Simulation summary

Ag2CdSnTe4 in I-4 | r2SCAN | net magnetization: 0.00 μB per atom
hexagonal Zr₅CuBi₃(112̄0) in P6₃/mcm | r²SCAN+rVV10 | surface energy: 1.47 J/m2
Sc2S in R-3m | G0W0@r²SCAN | excited-electron lifetime at 2 eV from one-shot GW: 2.92 fs | electron IMFP at 2 eV (G0W0): 1.0 nm | electron IMFP at 5 eV (G0W0): 0.4 nm | G0W0 hole lifetime at 2 eV: 2.0 fs | G0W0 hole inelastic mean free path at 2 eV: 0.7 nm
SrCoF5 in P21/c | r2SCAN | mass per unit volume: 4.37 g/cm3 | decomposition energy ΔE_d (compound minus competing phases): -20 meV/atom | cohesive energy E_c: 4.64 eV/atom